compound & symmetry & system & functional & remark & defect formation energy [eV] \\
\hline
ZnSnPbSe$_{3}$ & P3m1 & Vac$_\text{Pb}$[0] center, 24-atom cell, from the pure elements & PET-OMAD-S (machine-learned potential) & doubtful: it includes the strain energy of another functional's geometry & 1.05 \\
AlBN$_{2}$ & Cm & Vac$_\text{B}$[0] center, 32-atom cell, from the pure elements & SevenNet-l3i5 (machine-learned potential) & doubtful: it includes the strain energy of another functional's geometry & 6.36 \\
Pb$_{4}$SnS$_{3}$Te$_{2}$ & Cm & Vac$_\text{Pb}$[0] center (site 2 of 4), 30-atom cell, from the pure elements & r²SCAN & doubtful: it includes the strain energy of another functional's geometry & 1.98 \\
Ti$_{4}$CN$_{3}$ & R$\bar{3}$m & Vac$_\text{Ti}$[0] center (next to 3 C and 3 N), 32-atom cell, from the pure elements & optB86b-vdW & doubtful: it includes the strain energy of another functional's geometry & 5.71 \\
InGaN2 & P3m1 & neutral N vacancy (next to 3 Ga and 1 In), 36-atom cell, from the pure elements & GGA-PBE & doubtful: it includes the strain energy of another functional's geometry & 2.33 \\
Mo$_{4}$SeS$_{7}$ & Cm & Vac$_\text{S}$[0] center (site 4 of 7), 24-atom cell, from the pure elements & MACE-MPA-0+D3(BJ) (machine-learned potential) & - & 3.11 \\
Mo$_{7}$WN$_{8}$ & Cm & Vac$_\text{Mo}$[0] center (site 4 of 5), 32-atom cell, from the pure elements & LDA & doubtful: it includes the strain energy of another functional's geometry & 1.91 \\
4H-BaRuO3 & P63/mmc & neutral O vacancy (site 2 of 2), 40-atom cell, from the pure elements & r²SCAN & doubtful: it includes the strain energy of another functional's geometry & 4.32 \\